Simulation summary

- ZnSe (P42/mnm): TPSSh computed band gap 2.36 eV [measured: ZnSe (F-43m): band gap = 2.7 eV (p-type)]
- Hf2Ti2CN3 (Cmmm): DFT (PBEsol) elastic Debye temperature 653.4 K
- Cs2Ga2Br3Cl3 (P1, #1): DFT (PBEsol) formation energy -1.47 eV/atom
- L12 ZrRh3 (Pm-3m, #221), (111)-plane biaxial strain: +3.6%, cell clamped out of plane: DFT (r2SCAN) (remark: without LO-TO splitting) highest zone-center phonon 183 cm-1
- MoIr4Al3 (P4/mmm, #123): DFT (PBEsol) formation energy -0.60 eV/atom
- KLuS2 (P-3m1, #164): DFT (PBEsol) highest zone-centre vibration of the computed cell 280.8 cm⁻¹
- ZrSnO4 (I41/amd, #141): hybrid DFT (HSE06) volume 13.1 Å³/atom
- Sn4Te5 (I4/m, #87): DFT (PBEsol) lowest optical phonon at the zone centre (negative if imaginary) -29.37 cm⁻¹